Crystal  System  Functional  Remark  Nuclear quadrupole coupling constant C_Q of ¹⁷O [MHz]
low-density a-InGaZnO$_{4}$ model with ρ = 5.24 g·cm⁻³  O atom (bonded to 1 In and 2 Ga; 2.57 Å from the defect) at an O vacancy holding two H (charge 0; as two H on metals; the missing O was bonded to 2 Ga and 1 Zn; nearest metals Ga at 1.7 Å, Ga at 1.9 Å, Zn at 3.4 Å, In at 3.9 Å and Ga at 4.1 Å)  LAK on r2SCAN geometries  such values missed their lab check; a learned potential made the glass  5.74